First-principles data

Fe2Co4InSb (R-3m) was studied in PBE (remark: without LO-TO splitting), where its highest Γ-point phonon frequency equals 235 cm^-1.
PdNi2 (P-3m1) was studied in PBEsol (remark: without LO-TO splitting), where its highest Γ-point phonon frequency equals 274 cm^-1.
CsCl-type cobalt aluminide was studied in PBE (remark: without LO-TO splitting), where its highest Γ-point phonon frequency equals 327 cm^-1.
Within Stillinger-Weber (force field), HgZnSSe (P3m1) (remark: without LO-TO splitting) is found to have a highest Γ-point phonon frequency of 423 cm^-1.
half-Heusler MgCuSb (F-43m) (+0.75% biaxial strain in the (001) plane) was studied in AM05 (remark: without LO-TO splitting), where its highest Γ-point phonon frequency equals 222 cm^-1.
Ce2GdO3 (P-3m1) was studied in PBEsol (remark: without LO-TO splitting), where its highest Γ-point phonon frequency equals 401 cm^-1.
Within GFN1-xTB (tight binding), InAlPAs (P3m1) (+1.5% uniaxial strain along [11-20]) (remark: without LO-TO splitting) is found to have a highest Γ-point phonon frequency of 397 cm^-1.
4H-carbon (+1.6% uniaxial strain along [0001]) was studied in PBEsol (remark: without LO-TO splitting), where its highest Γ-point phonon frequency equals 1304 cm^-1. In experiments on unstrained C (diamond, Fd-3m), the highest zone-centre phonon is 1332 cm⁻¹ (single crystal, Raman).